First-principles data

compound	symmetry	theory	remark	ΔEf [eV atom⁻¹]
IrMn	Cmmm, no. 65	DFT-LDA	not the ground state; doubtful: it includes the strain energy of another functional's geometry	0.32